DFT results

* tetragonal intermetallic ZrAuCu (space group I4mm): DFT (r2SCAN) volume 17 Å³/atom
* Sr2SeBr2 (space group C2/m): r2SCAN+rVV10 volume 34 Å³/atom